Computed values

Crystal; Functional; Remark; Result
Ge–As–Se glass (35 at.% Ge, 24 at.% As and 41 at.% Se); r²SCAN with HSE06's shift; "a learned potential made the glass; this method failed a lab check: Tauc gap, between like materials"; calculated Eg (Tauc) 1.145 eV
amorphous Si68Y18P14 oxide; r²SCAN with HSE06's shift; a learned potential made the glass; "calculated Eg (Tauc) 6.823 eV; n(633 nm) 1.584"
amorphous Si71Zn29 oxide; r²SCAN with HSE06's shift; a learned potential made the glass; "calculated Eg (Tauc) 4.764 eV; n(633 nm) 1.547"
amorphous Zr60Al28Hf12 oxide; r²SCAN with HSE06's shift; a learned potential made the glass; "calculated Eg (Tauc) 5.269 eV; n(633 nm) 2.086"
Ga–Ge–Se glass (11 at.% Ga, 40 at.% Ge and 49 at.% Se); r²SCAN with HSE06's shift; "a learned potential made the glass; this method failed a lab check: Tauc gap, between like materials"; calculated Eg (Tauc) 0.891 eV
AlSiCaOx glass (Al:Si:Ca = 77:13:10); r²SCAN with HSE06's shift; a learned potential made the glass; "calculated Eg (Tauc) 5.728 eV; n(633 nm) 1.650"
As–Sb–S glass (29 at.% As, 33 at.% Sb and 38 at.% S); r²SCAN with HSE06's shift; "a learned potential made the glass; this method failed a lab check: Tauc gap, between like materials"; calculated Eg (Tauc) 1.100 eV
Ge–Sb–Te–Se glass (21 at.% Ge, 44 at.% Sb, 11 at.% Te and 24 at.% Se); r²SCAN with HSE06's shift; "a learned potential made the glass; this method failed a lab check: Tauc gap, between like materials"; calculated Eg (Tauc) 0.386 eV
TaSiAlOx glass (Ta:Si:Al = 57:30:13); r²SCAN with HSE06's shift; a learned potential made the glass; "calculated Eg (Tauc) 4.971 eV; n(633 nm) 1.819"
amorphous Al51Y26Hf18Ti5 oxide; r²SCAN with HSE06's shift; a learned potential made the glass; "calculated Eg (Tauc) 4.550 eV; n(633 nm) 1.904"
HfBaOx glass (Hf:Ba = 64:36); r²SCAN with HSE06's shift; a learned potential made the glass; "calculated Eg (Tauc) 5.331 eV; n(633 nm) 1.973"
Ge–Se–S glass (9 at.% Ge, 75 at.% Se and 16 at.% S); r²SCAN with HSE06's shift; "a learned potential made the glass; this method failed a lab check: Tauc gap, between like materials"; calculated Eg (Tauc) 1.718 eV
ZrBaOx glass (Zr:Ba = 92:8); r²SCAN with HSE06's shift; a learned potential made the glass; "calculated Eg (Tauc) 5.095 eV; n(633 nm) 2.142"
NbGeOx glass (Nb:Ge = 89:11); r²SCAN with HSE06's shift; a learned potential made the glass; calculated Eg (Tauc) 4.160 eV
hafnium silicon zirconium oxide glass (Si/(Hf+Si+Zr) = 0.25, Zr/(Hf+Si+Zr) = 0.23); r²SCAN with HSE06's shift; a learned potential made the glass; "calculated Eg (Tauc) 5.331 eV; n(633 nm) 1.966"
Si-B-O-N glass (cation ratio Si:B = 84:16, N/(N+O) = 0.74); r²SCAN with HSE06's shift; a learned potential made the glass; "calculated Eg (Tauc) 4.373 eV; n(633 nm) 1.907"
boron aluminum oxide glass (Al/(B+Al) = 0.36); r²SCAN with HSE06's shift; a learned potential made the glass; "calculated Eg (Tauc) 6.841 eV; n(633 nm) 1.531"
amorphous Si69Zr18Al13 oxynitride with 58% N; r²SCAN with HSE06's shift; a learned potential made the glass; "calculated Eg (Tauc) 3.862 eV; n(633 nm) 1.992"
Hf-Y-Al-O-N glass (cation ratio Hf:Y:Al = 51:28:21, N/(N+O) = 0.47); r²SCAN with HSE06's shift; a learned potential made the glass; "calculated Eg (Tauc) 3.466 eV; n(633 nm) 2.300"
Ge–Se–S glass (38 at.% Ge, 29 at.% Se and 33 at.% S); r²SCAN with HSE06's shift; "a learned potential made the glass; this method failed a lab check: Tauc gap, between like materials"; calculated Eg (Tauc) 1.738 eV
Sn–Ge–Se glass (10 at.% Sn, 18 at.% Ge and 72 at.% Se); r²SCAN with HSE06's shift; "a learned potential made the glass; this method failed a lab check: Tauc gap, between like materials"; calculated Eg (Tauc) 1.486 eV
amorphous Si61Ti30Nb9 oxide; r²SCAN with HSE06's shift; a learned potential made the glass; "calculated Eg (Tauc) 4.708 eV; n(633 nm) 1.715"
BiNbAlOx glass (Bi:Nb:Al = 63:25:12); r²SCAN with HSE06's shift; a learned potential made the glass; "calculated Eg (Tauc) 3.736 eV; n(633 nm) 2.244"
TaGeNbOx glass (Ta:Ge:Nb = 67:20:13); r²SCAN with HSE06's shift; a learned potential made the glass; "calculated Eg (Tauc) 4.597 eV; n(633 nm) 2.053"